DFT results

GaHf₄P (I422, No. 97) was studied in r²SCAN, where its absolute value of the nuclear quadrupole coupling constant of gallium equals 58.8 MHz, its highest Ga NQR frequency equals 29.4 MHz, its electric field gradient V_zz at P equals 3.47 ×10²¹ V/m² and its asymmetry parameter of the electric field gradient at P equals 0.00. Within r²SCAN, NiPtRhSn (F4̄3m, No. 216) is found to have an average volume per atom of 14.9 A^3/atom. BCa₂InPd₆ (C2/m, No. 12) was studied in r²SCAN, where its optical absorption per unit volume of a small spherical particle in water between 400 and 700 nm equals 21 μm²/μm³ and its optical absorption per unit volume of a small spherical particle in water between 700 and 1350 nm equals 6.8 μm²/μm³. Within r²SCAN, Ca5CuAu2 (Pbam) is found to have a plasma frequency ω_p of 2.94 eV, a √⟨v_F²⟩ of 4.25 ×10⁵ m/s, an interconnect figure of merit ρλ of 25.5 ×10⁻¹⁶ Ω m², a smallest principal plasma frequency of 2.53 eV, a maximum plasma frequency of 3.31 eV and a product of resistivity and electron mean free path along the most favourable axis of 19.9 ×10⁻¹⁶ Ω m². Ag₁₃Mg₃ (P4mm, No. 99) was studied in r²SCAN, where its reflectance at 450 nm equals 59 %, its reflectance at 550 nm equals 94 %, its reflectance at 633 nm equals 95 % and its reflectance at 650 nm equals 95 %. Au₄Ti₃ (I4/mmm, No. 139) was studied in r²SCAN, where its spin contribution to the total magnetic moment with SOC equals 0.60 μB per formula unit. Within r2SCAN+rVV10, Br₆RbTl₅ (C2/m, No. 12) is found to have a ΔH_f of -1.10 eV/atom. Within r2SCAN+rVV10, InSbSe₅Sn₂ (Cmc2₁, No. 36) is found to have an effective mass of holes in the a direction of 0.61 m_0, an effective mass of holes in the b direction of 0.86 m_0 and a m*_h,∥c of 0.89 m_0.